{"formula": "tetragonal CaFI", "sg": "P4/nmm, No. 129", "xc": "PET-MAD-S 1.6 (machine-learned potential)", "G_VRH [GPa]": 15.99, "polycrystalline Young's modulus (Hill) [GPa]": 38.35, "C11 [GPa]": 79.48, "C12 [GPa]": 8.24, "C13 [GPa]": 7.85, "C33 [GPa]": 20.52}
{"formula": "tetragonal sodium cadmium phosphate (NaCdPO4)", "sg": "I-4, No. 82", "xc": "DFT-PBEsol", "G_VRH [GPa]": 15.75, "polycrystalline Young's modulus (Hill) [GPa]": 42.93, "C11 [GPa]": 80.10, "C12 [GPa]": 40.04, "C13 [GPa]": 43.71}
{"formula": "orthorhombic CuPt2NiAl4", "sg": "Cmmm, No. 65", "xc": "PET-OMat-S (machine-learned potential)", "remark": "doubtful: it relaxed to a cell whose proportions differ from the given one's by over 8%", "G_VRH [GPa]": 33.36, "polycrystalline Young's modulus (Hill) [GPa]": 93.11, "ν (Hill average)": 0.396, "polycrystalline longitudinal elastic wave velocity vl [km s⁻¹]": 4.540, "transverse sound velocity vt of the polycrystalline aggregate [km s⁻¹]": 1.887, "Debye temperature derived from elastic moduli [K]": 265.3}
{"formula": "tetragonal Mn3Ni2", "sg": "P4/mmm, No. 123", "xc": "PET-OMat-S (machine-learned potential)", "remark": "doubtful: it relaxed to a cell whose proportions differ from the given one's by over 8%", "G_VRH [GPa]": 56.15, "polycrystalline Young's modulus (Hill) [GPa]": 146.4, "C11 [GPa]": 201.3, "C12 [GPa]": 40.26, "C13 [GPa]": 122.4, "C33 [GPa]": 178.1}
{"formula": "hexagonal CaTiB4", "sg": "P6/mmm, No. 191", "xc": "SevenNet-0 (machine-learned potential)", "G_VRH [GPa]": 123.8, "polycrystalline Young's modulus (Hill) [GPa]": 318.7, "C11 [GPa]": 451.5, "C12 [GPa]": 177.5, "C13 [GPa]": 151.4, "C33 [GPa]": 393.9}
{"formula": "rhombohedral scandium(III) telluride (Sc2Te3)", "sg": "R-3c, No. 167", "xc": "PET-OMAD-S (machine-learned potential)", "G_VRH [GPa]": 24.19, "polycrystalline Young's modulus (Hill) [GPa]": 61.72, "C11 [GPa]": 69.71, "C12 [GPa]": 25.88, "C13 [GPa]": 36.27, "C33 [GPa]": 80.80}
{"formula": "monoclinic Cd3HgZn2Te3Se3", "sg": "Cm, No. 8", "xc": "Stillinger-Weber (force field)", "G_VRH [GPa]": 23.97, "polycrystalline Young's modulus (Hill) [GPa]": 62.45, "maximum phonon frequency at Γ (simulation cell) [1/cm]": 291.4, "ΔH_mix relative to Cd3HgZn2Te6 (Cm) and Cd3HgZn2Se6 (Cm) [meV atom⁻¹]": 4.967, "ν (Hill average)": 0.303, "polycrystalline longitudinal elastic wave velocity vl [km s⁻¹]": 3.708}
{"formula": "trigonal YScCu2O4", "sg": "P-3m1, No. 164", "xc": "DFT-PBEsol", "G_VRH [GPa]": 38.25, "polycrystalline Young's modulus (Hill) [GPa]": 104.9, "C11 [GPa]": 193.8, "C12 [GPa]": 72.85, "C13 [GPa]": 102.8}
{"formula": "tetragonal Sr4ZnAl", "sg": "P4/mmm, No. 123", "xc": "PET-OMat-S (machine-learned potential)", "G_VRH [GPa]": 12.41, "polycrystalline Young's modulus (Hill) [GPa]": 30.24, "C11 [GPa]": 37.23, "C12 [GPa]": 11.26, "C13 [GPa]": 10.22, "C33 [GPa]": 25.99}
{"formula": "Y2H2TeSe3", "sg": "Pm", "xc": "rVV10", "G_VRH [GPa]": 12.69, "polycrystalline Young's modulus (Hill) [GPa]": 32.74, "maximum phonon frequency at Γ (simulation cell) [1/cm]": 2245, "ΔH_mix relative to YHSe2 (P21/m) and YHTe2 (P21/m) [meV atom⁻¹]": 26.26, "ν (Hill average)": 0.290}
{"formula": "tetragonal CdBe4SSe4", "sg": "I-4m2, No. 119", "xc": "PET-OMat-S (machine-learned potential)", "G_VRH [GPa]": 39.85, "polycrystalline Young's modulus (Hill) [GPa]": 100.2, "C11 [GPa]": 128.7, "C12 [GPa]": 25.10, "C13 [GPa]": 49.35, "C33 [GPa]": 116.4}
{"formula": "triclinic CdAgGaSe2S", "sg": "P1, No. 1", "xc": "PET-OMat-S (machine-learned potential)", "G_VRH [GPa]": 16.77, "polycrystalline Young's modulus (Hill) [GPa]": 45.17, "ν (Hill average)": 0.346, "polycrystalline longitudinal elastic wave velocity vl [km s⁻¹]": 3.734, "transverse sound velocity vt of the polycrystalline aggregate [km s⁻¹]": 1.810, "Debye temperature derived from elastic moduli [K]": 204.5}